Relaxed structures from a DFT study of the gas-phase protolysis Al(CH3)2Cl + CH3SH → Al(CH3S)(CH3)Cl + CH4

They can include metastable forms and fragments. Learned potentials proposed many of the starting structures.

A free molecule (1 Al, 2 C, 1 Cl, 6 H and 1 S atoms, singlet), relaxed in ωB97X-D3(BJ):
11
pbc="F F F"
Al -0.088 -0.664 0.055
C -1.261 -2.001 0.807
H -0.705 -2.675 1.48
H -2.087 -1.55 1.378
H -1.695 -2.629 0.011
C 0.96 2.196 -0.604
H 1.928 1.892 -0.188
H 0.857 3.285 -0.516
H 0.918 1.917 -1.664
S -0.418 1.452 0.325
Cl 1.59 -1.222 -1.084

The reactants' complex (1 Al, 3 C, 1 Cl, 10 H and 1 S atoms, singlet), relaxed in ωB97X-D3(BJ):
16
pbc="F F F"
Al 0.322 -0.761 0.317
C 0.808 -0.962 2.197
H 1.043 -2.015 2.429
H 1.703 -0.373 2.462
H -0.009 -0.656 2.873
C -1.395 -1.322 -0.43
H -2.25 -0.936 0.152
H -1.476 -2.423 -0.424
H -1.526 -1.005 -1.478
Cl 1.982 -0.931 -1.054
C -0.122 1.907 -1.609
H -1.155 1.618 -1.838
H 0.573 1.246 -2.142
H 0.034 2.958 -1.883
S 0.075 1.699 0.172
H 1.39 1.96 0.256
